Calculated properties

Crystal & Symmetry & Method & Volume per atom [Å3/atom] \\
\hline
PbN3Br & P21/m & SevenNet-l3i5 (machine-learned potential) & 19 \\